First-principles data

cubic intermetallic Ag2CoBi (space group Fm-3m, #225); DFT (PBEsol) (remark: doubtful); electronic density of states near the Fermi level (within about 0.2 eV): 1.486 states/eV per atom; Fermi velocity averaged over the Fermi surface: 1.830 10⁵ m/s; spin polarization ratio near the Fermi energy: -80.37 %
cubic ReNi2Si (rhenium nickel silicide) (space group Fm-3m, #225), using the MnNi2Si cell parameters; DFT (PBEsol); electronic density of states near the Fermi level (within about 0.2 eV): 1.131 states/eV per atom; Fermi velocity averaged over the Fermi surface: 2.686 10⁵ m/s
tetragonal GePb2 (space group I-4m2, #119); DFT (PBE); electronic density of states near the Fermi level (within about 0.2 eV): 0.322 states/eV per atom; shear modulus (VRH average): 10.25 GPa; E_VRH: 27.73 GPa; second-order elastic constant C11: 42.64 GPa; second-order elastic constant C12: 24.58 GPa; second-order elastic constant C13: 27.32 GPa
orthorhombic intermetallic MoPt2 (space group Immm, #71); DFT (PBE); electronic density of states near the Fermi level (within about 0.2 eV): 0.648 states/eV per atom; Fermi velocity averaged over the Fermi surface: 5.051 10⁵ m/s
trigonal SbTaAs2I2 (space group P3m1, #156), 4 GPa; DFT-LDA; electronic density of states near the Fermi level (within about 0.2 eV): 0.739 states/eV per atom
tetragonal Ti2CS2 (space group I4/mmm, #139), using the Hf2CS2 cell parameters; rVV10; electronic density of states near the Fermi level (within about 0.2 eV): 0.581 states/eV per atom
monoclinic RuCoGeSi (space group P21, #4), using the CoNiGeSi cell parameters; DFT (PBE); electronic density of states near the Fermi level (within about 0.2 eV): 0.530 states/eV per atom; maximum spin magnetic moment on a single atom: 0.645 Bohr magnetons
hexagonal intermetallic MgPb (space group P63/mmc, #194), using the PtPb cell parameters; WC; electronic density of states near the Fermi level (within about 0.2 eV): 0.428 states/eV per atom; Fermi velocity averaged over the Fermi surface: 8.661 10⁵ m/s
tetragonal Mn6ZnAlC2 (manganese zinc aluminum carbide) (space group P4/mmm, #123); DFT (PBE); electronic density of states near the Fermi level (within about 0.2 eV): 0.787 states/eV per atom; spin polarization ratio near the Fermi energy: -39.80 %; maximum spin magnetic moment on a single atom: 2.217 Bohr magnetons
cubic vanadium(II) oxide (space group Pm-3m, #221), using the NbO cell parameters; WC; electronic density of states near the Fermi level (within about 0.2 eV): 0.768 states/eV per atom; spin polarization ratio near the Fermi energy: 29.76 %; maximum spin magnetic moment on a single atom: 0.178 Bohr magnetons
rhombohedral intermetallic Co3Sn2 (space group R-3m, #166), (0001) biaxial strain, ε = +1.5%; DFT (PBEsol); electronic density of states near the Fermi level (within about 0.2 eV): 1.197 states/eV per atom; spin polarization ratio near the Fermi energy: -47.28 %; maximum spin magnetic moment on a single atom: 0.448 Bohr magnetons; ΔE vs. the undeformed cell: 6.362 meV/atom; average in-plane stress (σxx + σyy)/2 (tensile > 0): 4.636 GPa
orthorhombic ordered W0.5Mo0.5 (space group Ama2, #40), uniaxial ε_[010] = +2.4%, ε⊥ = 0; TPSS; electronic density of states near the Fermi level (within about 0.2 eV): 0.436 states/eV per atom
B20 nickel monosilicide (space group P213, #198), (001) biaxial strain, ε = -1.6%; DFT (PBE); electronic density of states near the Fermi level (within about 0.2 eV): 0.338 states/eV per atom; ΔE vs. the undeformed cell: 3.410 meV/atom; average in-plane stress (σxx + σyy)/2 (tensile > 0): -2.457 GPa
monoclinic HfTi2IrSi4 (hafnium titanium iridium silicide) (space group Pm, #6); DFT (PBE); electronic density of states near the Fermi level (within about 0.2 eV): 0.505 states/eV per atom
monoclinic CrFeB8 (chromium iron boride) (space group P2/m, #10), (001) biaxial strain, ε = -2.4%; LAK (remark: doubtful: the average over energy may be far from the value at the Fermi level itself, and can even change the other way); electronic density of states near the Fermi level (within about 0.2 eV): 0.111 states/eV per atom
orthorhombic intermetallic Ag6ZnSn (space group Pmm2, #25), (100) biaxial strain, ε = +2.4%; DFT (PBEsol); electronic density of states near the Fermi level (within about 0.2 eV): 0.329 states/eV per atom; average in-plane stress (σxx + σyy)/2 (tensile > 0): 3.239 GPa